Computed values

When a Zn atom (with a share of the trapped electrons; neighbours O at 2.00, 2.07 and 2.14 Å; nearest metal Ga at 2.55 Å; 1.75 Å from the defect) at an O vacancy (charge 0; the missing O was bonded to 1 Ga and 2 Zn; nearest metals Ga at 1.6 Å, Zn at 1.7 Å, Zn at 2.1 Å, Zn at 2.9 Å and Ga at 3.0 Å) in amorphous InGaZnO4 of low density (5.24 g/cm³) is calculated with LAK ΔSCF on r²SCAN geometries (remark: not checked against measurements; a learned potential made the glass; includes a lasting rearrangement of the glass), the Zn 2p BE shift vs. mean Zn BE of the defect-free film is -0.03 eV.